Calculated properties

tetragonal Hf5ZrFe4 (P4/mmm) by r²SCAN -> occupation n_5d per Hf atom 3.1, DOS-weighted average of E − EF over occupied Hf 5d states -2.12 eV, occupation n_4d per Zr atom 3.2, DOS-weighted average of E − EF over occupied Zr 4d states -1.24 eV, occupation n_3d per Fe atom 6.9, DOS-weighted average of E − EF over occupied Fe 3d states -1.55 eV
orthorhombic Zr4BBr6 (Pbam) by r2SCAN+rVV10 -> occupation n_4d per Zr atom 2.8, DOS-weighted average of E − EF over occupied Zr 4d states -3.16 eV, occupation n_2p per B atom 2.6, DOS-weighted average of E − EF over occupied B 2p states -2.70 eV, occupation n_4p per Br atom 5.3, DOS-weighted average of E − EF over occupied Br 4p states -5.36 eV
tetragonal Zr2MoNi (P4/mmm) by r²SCAN -> occupation n_4d per Zr atom 3.1, DOS-weighted average of E − EF over occupied Zr 4d states -2.04 eV, occupation n_4d per Mo atom 5.4, DOS-weighted average of E − EF over occupied Mo 4d states -1.60 eV, occupation n_3d per Ni atom 8.8, DOS-weighted average of E − EF over occupied Ni 3d states -2.11 eV
tetragonal SrRuSn3 (I4mm) by r²SCAN -> occupation n_4d per Ru atom 7.7, DOS-weighted average of E − EF over occupied Ru 4d states -1.91 eV, occupation n_5s per Sn atom 1.5, DOS-weighted average of E − EF over occupied Sn 5s states -7.19 eV, occupation n_5p per Sn atom 2.7, DOS-weighted average of E − EF over occupied Sn 5p states -2.61 eV